Calculated properties

| crystal | system | theory | remark | vertical level above valence band of GaN (charge +4 to +3) [eV] | relaxation energy after the vertical transition (charge +4 to +3) [eV] | vertical level above valence band of GaN (charge +3 to +4) [eV] | relaxation energy after the vertical transition (charge +3 to +4) [eV] | mass-weighted displacement ΔQ between the charge states (+4/+3) [amu^½ Å] |
|---|---|---|---|---|---|---|---|---|
| a Ga vacancy near the interface of Al2SiO5 on GaN(0001) | 1.5 Å into the GaN from interface 2, the N face, (000-1), of GaN against Al2SiO5, at a site bonded to 4 N | HSE06 | one site in one model; the defect moves or rebonds away from this site; includes a wider rearrangement of the stack; not converged with the cell's size; this method missed its lab check; includes rebonding | 1.43 | 0.88 | -0.46 | 1.01 | 9.9 |